Computed values

crystal & space group & theory & result \\
\hline
CaGa$_{2}$SiO$_{6}$ & C2/c & r2SCAN meta-GGA & n(O 2p) per atom summed over filled states 5.1; band center ε_2p − E$_{VBM}$ of occupied O states -2.41 eV \\
LaMgSi$_{3}$ & Cmcm & r2SCAN meta-GGA & colour parameter L* 76; CIE a* 3; yellowness (b*) 4; C* value in CIELAB color space 5 \\
Mg$_{2}$ZnMoO$_{6}$ & R3 & r2SCAN meta-GGA & n(Zn 3d) per atom summed over filled states 9.9; band center ε_3d − E$_{VBM}$ of occupied Zn states -4.56 eV; n(Mo 4d) per atom summed over filled states 3.3; band center ε_4d − E$_{VBM}$ of occupied Mo states -4.76 eV; n(O 2p) per atom summed over filled states 5.1; band center ε_2p − E$_{VBM}$ of occupied O states -2.65 eV \\
KBiHgBr$_{6}$ & P312 & r²SCAN with spin–orbit coupling & SOC-induced valence-band spin splitting 45 meV; k-linear spin-splitting coefficient of the valence band 0.21 eV Å; conduction-band spin splitting Δ$_{c}$ 320 meV \\
YMnNi$_{2}$ & R-3m & r2SCAN meta-GGA & Y 4d contribution to N(E$_{F}$) in states per eV per Y atom 0.49; Mn 3d contribution to N(E$_{F}$) in states per eV per Mn atom 0.35; Ni 3d contribution to N(E$_{F}$) in states per eV per Ni atom 0.32 \\
TlAgPSe3 & P21/c & r²SCAN+rVV10 & distance to the convex hull 0.0 meV per atom; cohesive energy per atom 3.15 eV/atom; volumetric mass density 6.27 g/cm^3; formation energy E$_{f}$ calculated with spin–orbit coupling (SOC) -0.261 eV/atom \\
Ba$_{7}$SiO$_{4}$(BO$_{3}$)$_{3}$Br & P6$_{3}$mc & r2SCAN meta-GGA & pressure derivative of the band gap 37.7 meV/GPa; calculated V(dE_g/dV) -2.64 eV; calculated V(∂E$_{g}$^dir/∂V) -2.64 eV; bulk modulus under hydrostatic loading 70.0 GPa \\
Dy3NSe3 & Pnma & r2SCAN meta-GGA & m*$_{DOS}$ (electrons) 0.67 m₀; effective density of states in the conduction band at 300 K 1.4e+19 cm⁻³; energy distance from the lowest conduction band to the next 0.19 eV; effective mass of a hole (m*$_{h}$) 0.94 m₀; m$_{dh}$* 2.2 m₀; VB effective density of states at 300 K 8.4e+19 cm⁻³ \\
CaLaPd$_{2}$P$_{2}$ & P-3m1 & r2SCAN meta-GGA & imaginary dielectric function ε$_{2}$ (interband only) at 3 eV 8.5; imaginary dielectric function ε$_{2}$ (interband only) at 5 eV 7.2 \\
Cs$_{3}$VS$_{4}$ & Pnma & r²SCAN+rVV10 & electron effective mass m* 3.00 m₀ \\
Mg$_{9}$Si$_{5}$ & R-3 & r2SCAN meta-GGA & heat of formation -0.13 eV/atom \\
Hf$_{2}$AuAl & P4/mmm & r2SCAN meta-GGA & plasma frequency 4.73 eV; rms band velocity at the Fermi level 4.58 ×10⁵ m/s; product of resistivity and mean free path 11.1 ×10⁻¹⁶ Ω m²; ω$_{p}$,min 3.66 eV; maximum plasma frequency 5.19 eV; resistivity–mean free path product along the best axis 9.00 ×10⁻¹⁶ Ω m² \\